Computed values

Within rev-vdW-DF2, CH<sub>2</sub>CHCH<sub>2</sub> on Si-precovered (2.6 nm⁻²), Si-terminated NiSi<sub>2</sub>(111) (1.15 nm² cell) (remark: this method missed its lab check on clean surfaces) is found to have an energy of formation from CH<sub>4</sub>(g) and H<sub>2</sub>(g) of 2.30 eV and an adsorption energy penalty vs. the clean surface (positive = weaker binding) of 0.11 eV.
the gas-phase reaction LaCp2(SiMe3) → LaCp2 + SiMe3 was studied in a collision-limit estimate on CCSD(T)//PBE0-D3(BJ) (remark: not checked against measurements; a large T1 diagnostic), where its upper bound on log10(k∞/s⁻¹) at 200 °C equals -6.6, its upper bound on log10(k∞/s⁻¹) at 300 °C equals -2.0 and its upper bound on log10(k∞/s⁻¹) at 400 °C equals 1.3.
An Os atom occupying a Hf lattice site in baddeleyite-type hafnium(IV) oxide (charge 0, spin 1, about C1 symmetry, nucleus: O with 1 Os at 1.94 Å and 2 Hf at 2.06 to 2.17 Å, 1.94 Å from the atom with the most spin) was studied in DD-PBE0 on HSE06 geometries, where its isotropic part of the ¹⁷O hyperfine tensor equals -3.63 MHz, its A<sub>dip</sub>(¹⁷O) (A∥ = A<sub>iso</sub> + 2A_dip) equals -5.27 MHz, its oxygen-17 quadrupole coupling constant (QCC) equals -4.09 MHz and its atomic spin population (Voronoi partitioning) equals 0.114 electrons.
interstitial hydrogen near the interface of amorphous SiO<sub>2</sub> on (-201) β-Ga<sub>2</sub>O<sub>3</sub> (0.1 Å into the β-Ga2O3 from interface 2, bonded to 1 O at charge +1, bonded to 1 Ga at charge -1) was studied in HSE06 (remark: one site in one model), where its total spin magnetic moment (q = +1) equals 0.00 μB, its length of the shortest bond formed by the H atom, with O, charge state +1 equals 0.962 Å and its q<sub>IAO</sub>(H), charge state +1 equals 0.42 e.
the reaction Co(CO)<sub>4</sub>* → Co(CO)<sub>3</sub>* + CO* on Al/Co-terminated CoAl(110) precovered with 4.4 CH<sub>3</sub> per nm² (0.91 nm² cell) was studied in RPBE//rev-vdW-DF2 (remark: the layer rearranges into a higher form than its reference, and a lower one may exist; no saddle, and the path may rise further), where its apparent activation energy along the proposed path, relative to the reactant in the gas phase equals -1.66 eV.
Within LDA, (La, Al) co-substituted perovskite BaTiO<sub>3</sub> (4 La on Ba sites and 4 Al on Ti sites per 8 formula units) (one quasi-random cell, stress-free, space group Cc, pseudocubic axes a ≤ b ≤ c, single domain at 0 K and fixed strain) (remark: the same calculation in r2SCAN+rVV10 missed its lab check) is found to have a c-axis relative permittivity between −1 and +1 MV/cm of 76.9, a ΔP<sub>c</sub> at 1 MV/cm (E ∥ c, stiffer sense) of 6.68 μC cm⁻², an electrostatic energy density stored under a c-axis field of 1 MV/cm in the stiffer sense of 3.24 J/cm³, a field-induced polarization at 1 MV/cm along c (softer field polarity) of 6.75 μC cm⁻² and a capacitive energy density at a c-axis field of 1 MV/cm (dielectrically softer polarity) of 3.25 J/cm³.
the reaction of the F⁻ anion with the silicon nitride model compound Si(NH<sub>2</sub>)<sub>3</sub>-NH<sub>2</sub> to break the Si–N bond under aqueous conditions (1 further explicit water, etchant at 1 mol/L, associative path) was studied in ωB97M-V/SMD//B3LYP-D4 (remark: this method missed its lab check; with so few waters the barrier may be far off; ωB97M-V's Si-N barriers are far below those from measured etch rates), where its gas-phase electronic energy term in the Gibbs free energy barrier ΔG‡ at 25 °C equals -21.3 kJ/mol, its continuum solvation term of the activation Gibbs energy ΔG‡ at 25 °C equals 33.6 kJ/mol, its ΔZPE‡ at 25 °C equals 4.8 kJ/mol, its thermal enthalpy contribution to the Gibbs free energy of activation at 25 °C equals 2.7 kJ/mol and its entropy term (-TΔS) of the free energy barrier at 25 °C equals 34.7 kJ/mol.
(H<sub>2</sub>)_i in a-InGaZnO<sub>4</sub> (mean over sites beside voids) was studied in HSE06 + transition-state theory with r2SCAN prefactors (remark: a learned potential made the glass; not checked against measurements), where its decimal logarithm of the lowest-barrier H<sub>2</sub> hopping rate per second at 100 °C, charge 0 equals 1.6, its decimal logarithm of the lowest-barrier H<sub>2</sub> hopping rate per second at 250 °C, charge 0 equals 4.7 and its decimal logarithm of the lowest-barrier H<sub>2</sub> hopping rate per second at 400 °C, charge 0 equals 6.5.
Within r2SCAN on HSE06 geometries, a complex of a H interstitial defect and a Ca atom occupying an Al lattice site in α-aluminum(III) oxide (space group R-3c, No. 167) (charge +1, spin 1/2, about C1 symmetry, nucleus: O with 4 Al at 1.86 to 1.99 Å, 2.58 Å from the atom with the most spin) is found to have an oxygen-17 quadrupole coupling constant (QCC) of 1.87 MHz and an atomic spin population (Voronoi partitioning) of 0.040 electrons.
Within r2SCAN ΔSCF, an In atom (neighbours O at 2.10, 2.15, 2.20 and 2.20 Å; H at 1.82 Å; nearest metal Zn at 3.28 Å; 1.82 Å from the defect) at an O vacancy holding two H (charge 0; as two H on metals; the missing O was bonded to 3 In; nearest metals In at 1.8 Å, In at 2.3 Å, In at 2.4 Å, In at 3.1 Å and In at 3.3 Å) in non-crystalline In-Zn oxide of metal composition In:Zn = 5:1 (remark: not checked against measurements; a learned potential made the glass) is found to have a XPS chemical shift ΔE<sub>b</sub> of the In 3d level relative to its mean in the defect-free film of 0.39 eV.
the short-circuited Pt/PbTiO<sub>3</sub>/Pt heterostructure (tetragonal P4mm film, all layers (001)-oriented) (17 cation planes thick, ending in TiO2, fcc Pt strained to fit the film, abrupt single-domain model, with Al in place of all the outermost cations at its top interface, polarized toward the top interface, reached by spontaneous reversal from the opposite polarity, planes counted from the interface that the polarization points away from) was studied in r2SCAN+rVV10 (remark: not checked against measurements), where its DOS at the Fermi level in cation layer 1 equals 0.056 per eV per cation, its DOS at the Fermi level in cation layer 2 equals 0.0036 per eV per cation, its DOS at the Fermi level in cation layer 3 equals 0.0019 per eV per cation, its DOS at the Fermi level in cation layer 4 equals 9e-05 per eV per cation, its DOS at the Fermi level in cation layer 5 equals 6.3e-05 per eV per cation and its DOS at the Fermi level in cation layer 6 equals 3.5e-06 per eV per cation.
Within r²SCAN, a Zn atom (bonded to 4 O; 3.90 Å from the defect) at an O vacancy (charge 0; the missing O was bonded to 2 Ga and 1 Zn; nearest metals Zn at 1.4 Å, Ga at 1.7 Å, Ga at 3.0 Å, Ga at 3.1 Å and Ga at 3.4 Å) in non-crystalline Ga-Zn oxide of metal composition Ga:Zn = 1:1 (remark: such values missed their lab check; a learned potential made the glass) is found to have a ⁶⁷Zn NMR quadrupolar coupling parameter C_Q of 35.5 MHz and an EFG asymmetry parameter η of 0.49.